Calculated properties

Cs2TeO2F4 (C2/m) / DFT-HSE06 / computed band gap Eg 5.23 eV
ordered Co6Hf0.5Ti0.5Si4 (P-6m2) / r2SCAN-L / formation energy per atom -0.49 eV/atom